{"compound": "trigonal NbTaSrBa3O9", "space_group": "P3m1, No. 156", "method": "SevenNet-l3i5 (machine-learned potential)", "volume [Å³/atom]": 16.3}
{"compound": "Ga2PSb", "space_group": "P3m1", "system": "(11-20) surface, 8.1 Å film", "method": "LDA", "remark": "doubtful: it includes the strain energy of another functional's geometry", "surface energy [J/m2]": 0.54}
{"compound": "Co3Pd2Ni3", "space_group": "P3m1", "system": "Ag substituting for Ni (site 3 of 3), 16.7% Ag", "method": "LDA", "density of states within about 0.4 eV of the Fermi level [states/eV per atom]": 1.257, "spin polarisation near the Fermi level [%]": -63.92, "net spin moment of the cell [μB]": 14.45, "largest spin moment on one atom [μB]": 1.758}
{"compound": "monoclinic WMg3O6", "space_group": "P2_1/c, No. 14", "system": "(001) surface plane, t_film = 11.3 Å", "method": "rev-vdW-DF2", "ionization energy [eV]": 5.98}
{"compound": "Ti4WCo3", "space_group": "P4/mmm", "system": "Hf substituting for Ti (next to 4 Co, 6 Ti and 4 W), 1 in 16", "method": "r2SCAN", "lattice constant a [Å]": 3.046, "lattice constant c [Å]": 11.94, "mean distance from the doped site to its 14 nearest neighbours [Å]": 2.869, "change in volume per atom [%]": 1.194}
{"compound": "Ba2OHI", "system": "thin film exposing the (100) face, thickness ≈ 12 Å, indices referred to the ordered cell, Ca substituted for the outermost Ba", "method": "WC", "ionization energy [eV]": 5.01}
{"compound": "cubic RhNbSb", "space_group": "F-43m, No. 216", "system": "(110) surface plane, t_film = 10.9 Å", "method": "LDA", "work function [eV]": 4.24}
{"compound": "trigonal Cu2IrMg3", "space_group": "P-3m1, No. 164", "system": "neutral Ir vacancy (V_Ir), supercell of 48 atoms", "method": "PBEsol", "density of states within about 0.4 eV of the Fermi level [states/eV per atom]": 0.328}
{"compound": "VCrFe2", "space_group": "F-43m", "method": "MACE-MPA-0 (machine-learned potential)", "volume [Å³/atom]": 12.0}
{"compound": "tetragonal WTi2", "space_group": "I4/mmm, No. 139", "system": "(110) surface plane, t_film = 13.5 Å", "method": "LDA", "remark": "doubtful: it includes the strain energy of another functional's geometry", "surface energy [J/m2]": 2.33}
{"compound": "cubic CaLi2Ge", "space_group": "Fm-3m, No. 225", "system": "neutral Li vacancy (V_Li), vs. pure elements, 64 atoms/cell", "method": "PBEsol", "remark": "doubtful", "defect formation energy [eV]": -0.28}
{"compound": "hexagonal In2PdY6", "space_group": "P-62m, No. 189", "system": "neutral interstitial B atom (B_i), vs. pure elements, 27 atoms/cell", "method": "r2SCAN", "defect formation energy [eV]": -0.10}
{"compound": "hexagonal ordered InTa0.5Nb0.5N2", "space_group": "P-6m2, No. 187", "system": "C incorporated on the N sublattice (C_N) (next to 3 In and 3 Nb), 25% C substitution", "method": "WC", "density of states within about 0.4 eV of the Fermi level [states/eV per atom]": 0.370}
{"compound": "triclinic Cu4Pt7", "space_group": "P-1, No. 2", "system": "neutral Pt vacancy (V_Pt) (site 2 of 4), supercell of 33 atoms", "method": "HSE06", "density of states within about 0.4 eV of the Fermi level [states/eV per atom]": 0.565}
{"compound": "rhombohedral GaCuPdCa", "space_group": "R3m, No. 160", "system": "(11-20) surface plane, t_film = 8.6 Å", "method": "PBEsol", "surface energy [J/m2]": 1.18}
{"compound": "Ru3V", "system": "thin film exposing the (111) face, around 9 angstroms thick, outermost ruthenium swapped out for nickel", "method": "LDA", "work function [eV]": 4.61}